Relaxed structures from a DFT study of W substituting for Al at the Σ3 (112)[1-10] symmetric tilt grain boundary in L12 Al3Sc

They can include metastable forms and reference structures, such as a clean host or a free molecule. Learned potentials proposed many of the starting structures, and made any amorphous part.

A periodic cell (Al179Sc60W), relaxed in r2SCAN with the first 40 atoms held:
240
Lattice="11.5587 7.0782 0 -11.5587 7.0782 0 0 0 25.6101" pbc="T T T"
Sc 0 2.244 0.125
Sc 0 9.322 0.125
Al -7.167 4.613 0.354
Al -4.392 4.613 0.354
Al 4.392 4.613 0.354
Al 7.167 4.613 0.354
Al -1.486 4.699 0.416
Al 1.485 4.699 0.416
Al -1.486 11.777 0.416
Al 1.485 11.777 0.416
Sc -2.957 2.21 0.86
Sc 2.957 2.21 0.86
Al -5.78 9.195 0.866
Al 5.779 9.195 0.866
Sc -2.957 9.288 0.86
Sc 2.957 9.288 0.86
Al -10.169 7.025 1.826
Al -1.39 7.025 1.826
Al 1.39 7.025 1.826
Al 10.169 7.025 1.826
Al -7.186 6.944 1.862
Al -4.374 6.944 1.862
Al 4.373 6.943 1.862
Al 7.185 6.943 1.862
Al -5.78 4.835 23.697
Sc -2.883 4.805 23.654
Sc 2.883 4.805 23.654
Al 5.779 4.835 23.697
Sc -2.883 11.883 23.654
Sc 2.883 11.883 23.654
Al 0 4.733 23.753
Al 0 11.811 23.753
Al -9.997 7.127 24.718
Al -1.562 7.127 24.718
Al 1.562 7.127 24.718
Al 9.997 7.127 24.718
Al -7.208 7.172 24.718
Al -4.351 7.172 24.718
Al 4.351 7.172 24.718
Al 7.208 7.172 24.718
Al -2.9 4.579 2.745
Al 2.901 4.577 2.74
Al -2.898 11.656 2.74
Al 2.902 11.657 2.745
Sc -5.779 4.567 2.779
Sc -0.002 4.62 2.778
Sc 5.78 4.567 2.779
Sc 0.004 11.699 2.779
Al -1.422 2.226 3.407
Al 1.422 2.226 3.406
Al -1.42 9.302 3.405
Al 1.424 9.305 3.408
Al -7.223 9.283 3.465
Al -4.335 9.284 3.466
Al 4.337 9.285 3.467
Al 7.224 9.287 3.468
Al -0.001 6.99 4.348
Al 5.78 6.973 4.349
Al 0.004 14.068 4.349
Sc -8.67 6.976 4.363
Al -5.779 6.966 4.356
Sc -2.887 6.977 4.364
Sc 2.882 6.975 4.351
Sc 8.679 6.976 4.351
Al -7.221 4.626 5.233
Al -4.334 4.626 5.231
Al -1.448 4.63 5.222
Al 1.441 4.629 5.214
Al 4.333 4.62 5.216
Al 7.231 4.62 5.216
Al -1.438 11.708 5.215
Al 1.451 11.707 5.221
Al -2.883 2.267 5.984
Sc -0.002 2.264 5.978
Al 2.883 2.265 5.987
Sc -5.778 9.32 5.987
Al -2.88 9.342 5.986
Sc 0.005 9.342 5.978
Al 2.886 9.347 5.985
Sc 5.781 9.334 5.991
Al 4.332 6.975 6.838
Al 7.231 6.976 6.838
Al -10.11 6.979 6.871
Al -7.225 6.967 6.877
Al -4.331 6.968 6.877
Al -1.445 6.979 6.871
Al 1.435 6.979 6.857
Al 10.127 6.98 6.857
Al -0.007 4.627 7.741
Sc 2.887 4.626 7.735
Al 5.781 4.611 7.703
Sc -2.884 11.705 7.735
Al 0.01 11.706 7.741
Al -5.777 4.616 7.77
Sc -2.894 4.625 7.767
Sc 2.898 11.703 7.768
Al -1.436 2.256 8.483
Al 1.432 2.259 8.485
Al -7.228 9.33 8.472
Al -4.329 9.33 8.474
Al -1.428 9.336 8.485
Al 1.439 9.337 8.486
Al 4.335 9.314 8.465
Al 7.227 9.315 8.466
Al 2.883 6.971 9.348
Sc 5.782 6.962 9.322
Al 8.68 6.971 9.347
Al -8.65 6.98 9.398
Sc -5.779 7 9.376
Al -2.904 6.981 9.399
Sc -0.016 6.993 9.389
Sc 0.02 14.07 9.388
Al 4.304 4.684 10.246
Al 7.259 4.684 10.244
Al 1.445 4.7 10.316
Al -1.438 11.778 10.311
Al -1.511 4.696 10.388
Al 1.515 11.773 10.386
Al -7.193 4.676 10.495
Al -4.362 4.675 10.495
Sc -2.902 2.245 10.858
Sc 2.886 2.324 10.879
Sc 2.906 9.324 10.858
Al 5.781 9.327 10.888
Al -5.777 9.42 10.911
Sc -2.883 9.406 10.88
Al -0.003 2.345 10.954
Al 0.007 9.424 10.953
Al 4.332 6.944 11.901
Al 7.231 6.944 11.9
Al -10.008 7.028 11.916
Al -7.226 7.022 11.94
Al -4.33 7.021 11.94
Al -1.547 7.028 11.915
Al 1.531 7.026 11.898
Al 10.033 7.024 11.897
W 5.783 4.646 12.406
Sc 0.033 4.815 12.922
Sc -0.029 11.893 12.92
Al -1.476 2.374 13.222
Al 1.484 2.36 13.245
Al -1.478 9.438 13.245
Al -7.183 9.507 13.224
Al -4.371 9.506 13.224
Al 1.481 9.453 13.224
Al 4.394 9.51 13.173
Al 7.169 9.508 13.173
Sc 3.03 4.836 13.664
Sc -2.959 4.858 13.655
Al -5.777 4.953 13.673
Sc -3.029 11.915 13.664
Sc 2.961 11.935 13.654
Al -10.18 7.108 14.631
Al -1.374 7.109 14.632
Al 1.411 7.114 14.618
Al 10.152 7.114 14.615
Al 4.408 7.158 14.646
Al 7.153 7.157 14.645
Al -7.185 7.197 14.688
Al -4.37 7.197 14.688
Al -2.903 2.486 15.542
Al 2.906 9.565 15.544
Sc -0.006 2.439 15.592
Al 2.905 2.494 15.573
Sc 0.01 9.517 15.595
Sc -5.777 9.582 15.616
Al -2.9 9.572 15.574
Sc 5.781 9.56 15.581
Al -1.423 4.837 16.211
Al 1.417 4.842 16.202
Al -1.413 11.92 16.2
Al 1.427 11.916 16.21
Al 4.333 4.84 16.325
Al 7.23 4.839 16.325
Al -7.225 4.851 16.281
Al -4.331 4.853 16.28
Sc 2.893 7.167 17.148
Sc 8.668 7.168 17.145
Al -0.005 0.073 17.152
Sc -8.676 7.172 17.171
Al -5.777 7.177 17.171
Sc -2.88 7.172 17.17
Al 0.006 7.153 17.155
Al 5.781 7.172 17.17
Al -1.451 2.44 18.026
Al 1.444 2.443 18.033
Al -1.441 9.521 18.032
Al 1.451 9.516 18.029
Al 4.333 9.529 18.028
Al 7.226 9.529 18.029
Al -7.225 9.526 18.055
Al -4.331 9.526 18.057
Sc -5.778 4.83 18.806
Al -2.881 4.811 18.797
Sc -0.004 4.804 18.783
Al 2.881 4.809 18.791
Sc 5.78 4.827 18.826
Al -2.878 11.886 18.791
Sc 0.007 11.883 18.782
Al 2.883 11.892 18.797
Al -10.12 7.177 19.678
Al -7.232 7.191 19.673
Al -4.324 7.191 19.673
Al -1.436 7.178 19.677
Al 1.444 7.174 19.672
Al 4.325 7.193 19.667
Al 7.235 7.194 19.666
Al 10.117 7.176 19.669
Sc -2.894 2.461 20.568
Al -0.002 2.452 20.556
Sc 2.889 2.46 20.575
Sc -2.888 9.538 20.575
Al 0.004 9.531 20.556
Sc 2.895 9.539 20.569
Al -5.779 9.557 20.568
Al 5.779 9.557 20.554
Al -7.227 4.85 21.28
Al -1.433 4.827 21.286
Al 1.429 4.826 21.286
Al -4.329 4.85 21.278
Al 4.328 4.852 21.282
Al 7.233 4.852 21.28
Al -1.429 11.903 21.285
Al 1.434 11.906 21.285
Sc -5.778 7.202 22.146
Sc 5.781 7.205 22.139
Sc -0.001 0.093 22.21
Al -8.657 7.198 22.191
Al -2.9 7.198 22.19
Sc 0.002 7.171 22.212
Al 2.904 7.2 22.191
Al 8.656 7.2 22.189
Al -1.495 2.382 23.177
Al 1.492 2.381 23.18
Al -1.493 9.459 23.181
Al 1.494 9.459 23.179
Al -7.202 9.493 23.291
Al -4.358 9.494 23.291
Al 4.359 9.493 23.287
Al 7.199 9.494 23.288

A periodic cell (Al179Sc60W), relaxed in r2SCAN with the first 40 atoms held:
240
Lattice="11.5587 7.0782 0 -11.5587 7.0782 0 0 0 25.6101" pbc="T T T"
Sc 0 2.244 0.125
Sc 0 9.322 0.125
Al -7.167 4.613 0.354
Al -4.392 4.613 0.354
Al 4.392 4.613 0.354
Al 7.167 4.613 0.354
Al -1.486 4.699 0.416
Al 1.485 4.699 0.416
Al -1.486 11.777 0.416
Al 1.485 11.777 0.416
Sc -2.957 2.21 0.86
Sc 2.957 2.21 0.86
Al -5.78 9.195 0.866
Al 5.779 9.195 0.866
Sc -2.957 9.288 0.86
Sc 2.957 9.288 0.86
Al -10.169 7.025 1.826
Al -1.39 7.025 1.826
Al 1.39 7.025 1.826
Al 10.169 7.025 1.826
Al -7.186 6.944 1.862
Al -4.374 6.944 1.862
Al 4.373 6.943 1.862
Al 7.185 6.943 1.862
Al -5.78 4.835 23.697
Sc -2.883 4.805 23.654
Sc 2.883 4.805 23.654
Al 5.779 4.835 23.697
Sc -2.883 11.883 23.654
Sc 2.883 11.883 23.654
Al 0 4.733 23.753
Al 0 11.811 23.753
Al -9.997 7.127 24.718
Al -1.562 7.127 24.718
Al 1.562 7.127 24.718
Al 9.997 7.127 24.718
Al -7.208 7.172 24.718
Al -4.351 7.172 24.718
Al 4.351 7.172 24.718
Al 7.208 7.172 24.718
Al -2.899 4.569 2.745
Al 2.902 4.567 2.742
Al -2.9 11.646 2.742
Al 2.902 11.647 2.744
Sc -5.778 4.56 2.777
Sc 0 4.612 2.775
Sc 5.779 4.56 2.773
Sc 0.002 11.69 2.776
Al -1.422 2.215 3.41
Al 1.423 2.217 3.41
Al -1.423 9.294 3.41
Al 1.423 9.295 3.41
Al -7.222 9.275 3.467
Al -4.335 9.276 3.468
Al 4.335 9.275 3.469
Al 7.224 9.276 3.469
Al 5.78 6.956 4.349
Sc -8.674 6.962 4.358
Al -5.779 6.957 4.351
Sc -2.883 6.963 4.359
Al 0 6.973 4.351
Sc 2.883 6.959 4.351
Sc 8.678 6.961 4.351
Al 0.002 14.052 4.352
Al -7.227 4.604 5.228
Al -4.329 4.604 5.227
Al -1.443 4.614 5.222
Al 1.444 4.612 5.217
Al 4.333 4.604 5.221
Al 7.228 4.605 5.219
Al -1.442 11.692 5.218
Al 1.447 11.691 5.222
Al -2.88 2.242 5.985
Sc 0.003 2.246 5.976
Al 2.889 2.242 5.999
Sc -5.779 9.308 5.984
Al -2.887 9.32 5.999
Sc -0.002 9.324 5.976
Al 2.882 9.321 5.987
Sc 5.78 9.301 5.989
Al -10.126 6.949 6.864
Al -1.43 6.95 6.865
Al 4.327 6.941 6.851
Al 7.234 6.941 6.851
Al -7.242 6.96 6.856
Al -4.315 6.96 6.856
Al 1.44 6.954 6.865
Al 10.121 6.955 6.865
Al -5.777 4.559 7.73
Al -0.001 4.6 7.748
Sc 2.889 4.597 7.745
Al 5.781 4.582 7.735
Sc -2.885 11.676 7.745
Al 0.004 11.677 7.749
Sc -2.892 4.598 7.769
Sc 2.896 11.675 7.769
Al -1.435 2.226 8.478
Al 1.444 2.226 8.467
Al -7.17 9.315 8.536
Al -4.388 9.318 8.537
Al -1.44 9.304 8.468
Al 1.438 9.305 8.479
Al 4.331 9.278 8.461
Al 7.23 9.279 8.463
Sc -5.781 6.889 9.304
Sc 5.78 6.926 9.326
Al -8.661 6.928 9.382
Al -2.896 6.93 9.384
Al 2.909 6.921 9.378
Al 8.651 6.92 9.378
Sc 0.002 6.96 9.408
Sc -0.001 14.039 9.408
Al 4.438 4.515 10.434
Al 7.123 4.515 10.432
Al -1.491 4.666 10.382
Al 1.514 4.681 10.368
Al 1.492 11.743 10.379
Al -1.51 11.759 10.368
Al -7.206 4.643 10.519
Al -4.35 4.643 10.516
Sc -2.895 2.236 10.845
Sc 2.898 9.314 10.845
Sc 2.855 2.246 10.854
Al -0.011 2.332 10.947
W -5.777 9.167 10.912
Sc -2.853 9.327 10.857
Al 5.78 9.285 10.896
Al 0.013 9.408 10.947
Al 4.354 6.903 11.9
Al 7.203 6.899 11.899
Al -9.994 7.004 11.923
Al -7.188 7.023 11.903
Al -4.369 7.022 11.902
Al -1.561 7.004 11.924
Al 1.56 7.02 11.918
Al 9.997 7.019 11.917
Sc 0.012 4.826 12.934
Sc -0.008 11.904 12.935
Al -7.126 9.537 13.133
Al -4.431 9.533 13.134
Al -1.492 2.379 13.22
Al 1.479 2.366 13.229
Al -1.474 9.443 13.229
Al 1.496 9.457 13.221
Al 4.396 9.542 13.153
Al 7.165 9.542 13.154
Sc -2.963 4.887 13.656
Sc 2.96 4.856 13.683
Al -5.779 4.992 13.675
Al 5.78 4.989 13.72
Sc -2.961 11.933 13.678
Sc 2.966 11.964 13.655
Al -10.167 7.136 14.643
Al -1.388 7.135 14.643
Al 1.393 7.131 14.636
Al 10.168 7.132 14.635
Al -7.186 7.23 14.704
Al -4.37 7.23 14.703
Al 4.378 7.226 14.676
Al 7.184 7.226 14.676
Al 2.905 2.498 15.542
Al -2.904 9.576 15.541
Al -2.904 2.521 15.55
Sc -0.004 2.465 15.59
Sc 0.005 9.542 15.591
Sc -5.779 9.612 15.615
Al 2.905 9.597 15.551
Sc 5.78 9.62 15.582
Al -1.421 4.865 16.22
Al 1.426 4.859 16.219
Al -1.424 11.937 16.218
Al 1.425 11.944 16.219
Al -7.223 4.895 16.286
Al -4.335 4.896 16.285
Al 4.331 4.889 16.292
Al 7.228 4.89 16.29
Al -0.002 0.099 17.16
Sc -8.678 7.198 17.181
Al -5.778 7.205 17.182
Sc -2.879 7.2 17.18
Al 0.003 7.176 17.161
Sc 2.884 7.201 17.169
Al 5.78 7.21 17.166
Sc 8.675 7.203 17.168
Al -1.446 2.466 18.032
Al 1.443 2.463 18.035
Al -1.443 9.541 18.034
Al 1.447 9.542 18.033
Al -7.23 9.553 18.046
Al -4.33 9.554 18.047
Al 4.333 9.554 18.037
Al 7.224 9.555 18.039
Sc -5.779 4.848 18.816
Al -2.88 4.831 18.8
Sc 0.002 4.826 18.787
Al 2.882 4.835 18.8
Sc 5.779 4.849 18.81
Al -2.882 11.913 18.799
Sc 0 11.904 18.786
Al 2.88 11.91 18.799
Al -10.12 7.195 19.682
Al -7.233 7.209 19.675
Al -4.326 7.21 19.675
Al -1.438 7.197 19.681
Al 1.441 7.195 19.68
Al 4.329 7.212 19.669
Al 7.229 7.213 19.669
Al 10.118 7.198 19.678
Sc -2.895 2.477 20.574
Al -0.001 2.466 20.558
Sc 2.893 2.476 20.578
Al 0 9.543 20.558
Al -5.779 9.573 20.565
Sc -2.893 9.554 20.577
Sc 2.894 9.554 20.574
Al 5.779 9.573 20.564
Al -1.432 4.839 21.287
Al 1.431 4.84 21.287
Al -7.229 4.864 21.283
Al -4.328 4.864 21.281
Al 4.33 4.866 21.28
Al 7.229 4.867 21.278
Al -1.432 11.918 21.287
Al 1.43 11.918 21.287
Sc -5.779 7.211 22.145
Sc 5.78 7.212 22.145
Sc 0 0.101 22.214
Al -8.656 7.207 22.195
Al -2.903 7.207 22.194
Sc 0.001 7.179 22.214
Al 2.903 7.207 22.193
Al 8.656 7.207 22.193
Al -1.495 2.385 23.182
Al 1.494 2.385 23.183
Al -1.495 9.463 23.183
Al 1.494 9.463 23.182
Al -7.2 9.495 23.296
Al -4.361 9.497 23.293
Al 4.358 9.496 23.294
Al 7.198 9.498 23.293

A periodic cell (Al179Sc60W), relaxed in r2SCAN with the first 40 atoms held:
240
Lattice="11.5587 7.0782 0 -11.5587 7.0782 0 0 0 25.6101" pbc="T T T"
Sc 0 2.244 0.125
Sc 0 9.322 0.125
Al -7.167 4.613 0.354
Al -4.392 4.613 0.354
Al 4.392 4.613 0.354
Al 7.167 4.613 0.354
Al -1.486 4.699 0.416
Al 1.485 4.699 0.416
Al -1.486 11.777 0.416
Al 1.485 11.777 0.416
Sc -2.957 2.21 0.86
Sc 2.957 2.21 0.86
Al -5.78 9.195 0.866
Al 5.779 9.195 0.866
Sc -2.957 9.288 0.86
Sc 2.957 9.288 0.86
Al -10.169 7.025 1.826
Al -1.39 7.025 1.826
Al 1.39 7.025 1.826
Al 10.169 7.025 1.826
Al -7.186 6.944 1.862
Al -4.374 6.944 1.862
Al 4.373 6.943 1.862
Al 7.185 6.943 1.862
Al -5.78 4.835 23.697
Sc -2.883 4.805 23.654
Sc 2.883 4.805 23.654
Al 5.779 4.835 23.697
Sc -2.883 11.883 23.654
Sc 2.883 11.883 23.654
Al 0 4.733 23.753
Al 0 11.811 23.753
Al -9.997 7.127 24.718
Al -1.562 7.127 24.718
Al 1.562 7.127 24.718
Al 9.997 7.127 24.718
Al -7.208 7.172 24.718
Al -4.351 7.172 24.718
Al 4.351 7.172 24.718
Al 7.208 7.172 24.718
Al -2.898 4.566 2.746
Al 2.902 4.567 2.745
Al -2.9 11.644 2.746
Al 2.902 11.643 2.744
Sc -5.777 4.558 2.777
Sc 0.001 4.611 2.779
Sc 5.78 4.558 2.777
Sc 0.001 11.689 2.777
Al -1.422 2.214 3.411
Al 1.424 2.216 3.412
Al -1.422 9.292 3.412
Al 1.424 9.293 3.411
Al -7.222 9.273 3.472
Al -4.334 9.274 3.473
Al 4.338 9.273 3.471
Al 7.225 9.274 3.473
Sc -8.673 6.957 4.356
Al -5.777 6.953 4.355
Sc -2.881 6.958 4.357
Al 0.002 6.975 4.352
Sc 2.885 6.958 4.357
Al 5.78 6.953 4.356
Sc 8.676 6.959 4.358
Al 0.002 14.053 4.351
Al -7.222 4.6 5.227
Al -4.329 4.6 5.228
Al -1.442 4.612 5.224
Al 1.447 4.612 5.223
Al 4.335 4.602 5.23
Al 7.228 4.601 5.229
Al -1.442 11.69 5.224
Al 1.447 11.688 5.219
Al -2.879 2.242 5.99
Sc 0.002 2.246 5.976
Al 2.884 2.245 5.985
Sc -5.776 9.303 5.999
Al -2.878 9.319 5.99
Sc 0.003 9.324 5.977
Al 2.884 9.322 5.986
Sc 5.781 9.303 5.999
Al -10.118 6.95 6.865
Al -7.226 6.937 6.856
Al -4.323 6.939 6.859
Al 4.329 6.939 6.862
Al 7.233 6.939 6.862
Al -1.435 6.953 6.871
Al 1.443 6.952 6.872
Al 10.123 6.952 6.868
Al 0.004 4.604 7.75
Al 0.002 11.681 7.749
Al -5.776 4.576 7.752
Sc -2.887 4.592 7.768
Sc 2.897 4.594 7.771
Al 5.782 4.578 7.75
Sc -2.892 11.671 7.769
Sc 2.896 11.67 7.759
Al -1.429 2.226 8.479
Al 1.432 2.229 8.473
Al -7.221 9.283 8.465
Al -4.324 9.28 8.473
Al -1.426 9.306 8.479
Al 1.436 9.306 8.479
Al 4.33 9.282 8.47
Al 7.229 9.282 8.471
Sc -5.774 6.935 9.334
Sc 5.781 6.933 9.34
Al -8.652 6.931 9.372
Al -2.897 6.934 9.388
Al 2.905 6.936 9.39
Al 8.659 6.934 9.389
Sc 0.005 6.964 9.41
Sc 0.003 14.045 9.4
Al -1.484 4.671 10.386
Al 1.502 4.676 10.39
Al -1.486 11.759 10.378
Al 1.501 11.764 10.378
Al 4.365 4.644 10.504
Al 7.205 4.641 10.499
Al -7.197 4.651 10.484
Al -4.35 4.651 10.474
Sc 2.89 2.247 10.813
Sc -2.889 2.254 10.844
Sc -2.876 9.333 10.845
Sc 2.885 9.339 10.849
Al -5.782 9.297 10.909
Al 5.777 9.313 10.891
Al 0.006 9.411 10.946
Al 0.006 2.319 10.968
Al -9.989 7.014 11.9
Al -7.203 6.975 11.912
Al -4.346 6.971 11.911
Al -1.551 7.01 11.92
Al 1.559 7.016 11.923
Al 4.354 6.991 11.916
Al 7.209 6.974 11.92
Al 10.008 7.018 11.91
Sc 0.014 11.911 12.943
Sc 0.013 4.807 12.951
Al -4.386 9.529 13.15
Al 1.524 2.338 13.22
Al -1.494 2.363 13.216
Al -1.472 9.448 13.218
Al 1.485 9.435 13.225
Al -7.187 9.524 13.183
Al 4.394 9.522 13.163
Al 7.164 9.544 13.16
Sc 2.978 4.876 13.625
Al 5.804 4.991 13.625
Sc 2.96 11.919 13.642
Sc -2.952 4.866 13.671
Al -5.785 4.974 13.667
Sc -2.942 11.942 13.666
Al -1.384 7.132 14.638
Al 10.21 7.116 14.626
Al 1.386 7.106 14.653
Al -10.097 7.186 14.67
Al -4.395 7.208 14.663
Al 4.389 7.191 14.683
Al 7.199 7.222 14.669
Al -7.249 7.271 14.693
W 2.89 2.469 15.474
Al -2.892 9.587 15.549
Al -2.91 2.513 15.551
Sc -0.031 2.455 15.577
Sc 0.003 9.532 15.59
Sc -5.751 9.602 15.573
Al 2.899 9.588 15.551
Sc 5.775 9.595 15.585
Al 1.505 4.772 16.236
Al -1.404 4.866 16.224
Al -1.429 11.929 16.223
Al 1.411 11.947 16.191
Al 4.261 4.791 16.27
Al -7.219 4.89 16.262
Al -4.329 4.876 16.278
Al 7.211 4.891 16.274
Al -0.008 0.091 17.162
Sc -8.681 7.184 17.181
Al -5.775 7.195 17.159
Sc -2.882 7.193 17.16
Al 0.007 7.16 17.155
Sc 2.888 7.205 17.174
Al 5.776 7.185 17.159
Sc 8.675 7.195 17.161
Al 1.502 2.497 17.941
Al -7.298 9.581 17.936
Al -1.431 2.462 18.037
Al -4.345 9.548 18.038
Al -1.443 9.537 18.03
Al 1.442 9.54 18.035
Al 7.222 9.549 18.036
Al 4.335 9.553 18.038
Al -2.882 4.827 18.795
Sc -0.001 4.829 18.794
Al 2.881 4.844 18.803
Sc 5.778 4.847 18.805
Sc -5.78 4.85 18.803
Al -2.882 11.903 18.792
Sc 0.001 11.905 18.782
Al 2.882 11.902 18.796
Al -10.127 7.215 19.67
Al -7.224 7.23 19.657
Al -4.32 7.203 19.666
Al -1.439 7.196 19.676
Al 1.437 7.197 19.679
Al 4.33 7.21 19.668
Al 7.23 7.21 19.666
Al 10.113 7.192 19.677
Al 0.005 2.468 20.546
Al -5.787 9.571 20.543
Sc -2.889 2.474 20.571
Sc 2.893 2.481 20.576
Al -0.002 9.543 20.556
Sc -2.899 9.552 20.57
Sc 2.893 9.554 20.574
Al 5.781 9.571 20.558
Al -1.433 4.841 21.287
Al 1.431 4.843 21.287
Al -7.229 4.868 21.275
Al -4.329 4.865 21.275
Al 4.331 4.866 21.278
Al 7.229 4.866 21.276
Al -1.432 11.917 21.284
Al 1.43 11.922 21.282
Sc -5.78 7.215 22.136
Sc 5.782 7.212 22.145
Sc 0.001 0.104 22.207
Al -8.656 7.208 22.191
Al -2.904 7.205 22.189
Sc -0.001 7.18 22.215
Al 2.903 7.207 22.193
Al 8.658 7.204 22.188
Al -1.491 2.386 23.176
Al 1.493 2.385 23.184
Al -1.496 9.462 23.179
Al 1.493 9.463 23.182
Al -7.201 9.496 23.295
Al -4.36 9.496 23.285
Al 4.359 9.496 23.288
Al 7.202 9.495 23.288
